With DFT (r2SCAN), we obtain for mercury replacing zinc in TaRh2Zn [I4/mmm] (1/8 substitution) a lattice constant a of 4.104 Å, a lattice constant c of 6.977 Å, a mean distance from the doped site to its 12 nearest neighbours of 2.813 Å and a change in volume per atom of 1.255 %.
With r2SCAN+rVV10, we obtain for Sb substituting for Se (3-fold site) in PbCdSe2 [R3m] (1 in 14) a lattice constant a of 4.245 Å, a lattice constant c of 23.20 Å, a mean distance from the doped site to its 3 nearest neighbours of 2.807 Å and a change in volume per atom of 1.206 %.